First-principles data

crystal  symmetry  theory  result
Ti3NiPd3  C2/m  r2SCAN meta-GGA  Drude plasma frequency 2.23 eV; Fermi velocity v$_{F}$ (rms) 1.92 ×10⁵ m/s; bulk resistivity × electron mean free path 20.8 ×10⁻¹⁶ Ω m²; lowest Drude plasma frequency 2.05 eV; ħω_p (max) 2.48 eV; ρ × λ (best axis) 17.8 ×10⁻¹⁶ Ω m²
AcSF  P4/nmm, no. 129  r2SCAN meta-GGA  valence-band hole effective mass within the ab plane 1.7 mₑ; effective mass of holes in the c direction 1.0 mₑ